Calculations on AlBP2 (P3m1) with r2SCAN yield a calculated band-gap energy of 0.78 eV. Calculations on rhombohedral V2InN (#166) with SCAN (remark: doubtful: it includes the strain energy of another functional's geometry) yield an E_form of -0.68 eV per atom. With HISS, we obtain for tetragonal CuSc3N2S2 (#115) a calculated band-gap energy of 2.79 eV. Calculations on orthorhombic GaAl3P3Sb (#25) with HSE06 yield a calculated band-gap energy of 1.36 eV. With GFN1-xTB (tight binding), we obtain for trigonal ordered Ga0.5Al0.5As (#156) ((0001) plane strained biaxially by +1.5%, remaining dimensions unchanged) a strain energy per atom of 4.625 meV atom⁻¹ and an avg. in-plane stress (+ = tension) of 2.062 GPa. Calculations on Li2CdGeS2Se2 (C2) with r2SCAN yield a crystallographic density D_x of 3.840 g/cm³, an average nearest-neighbour interatomic distance of 2.350 Å, an a of 12.60 Å, a cell parameter along the b axis of 5.675 Å, a lattice parameter c of 5.666 Å and a β (conventional cell) of 116.0 degrees. Calculations on MnIrCoGe (F-43m) (at 6 GPa) with LDA yield a mean density of states in a window of roughly ±0.2 eV centred on E_F of 0.487 states/eV per atom, a mean carrier speed at the Fermi energy of 3.515 10⁵ m/s, a DOS spin polarization near E_F of 5.70 % and a largest on-site spin moment of 3.165 μB. With rev-vdW-DF2, we obtain for tetragonal CdHg4Se4Te (#119) (remark: doubtful: it includes the strain energy of another functional's geometry) an E_form of -0.20 eV per atom.